Computed values

PBEsol run on perovskite samarium scandium oxide (100), 8.6 Å film finished: vacuum work function = 4.89 eV
PBEsol+DMFT run on Sc3RuPt2 (10-10) (P-3m1), 3.9 Å film finished: computed electronic band gap = 0.00 eV
r2SCAN+rVV10 run on MgHf2O5 (Cmcm) finished: computed minimum direct energy gap = 5.392 eV
PBEsol run on AgCuF3 (Pnma), (100) surface, 11.1 Å film (remark: doubtful) finished: net magnetization = 0.08 μB per atom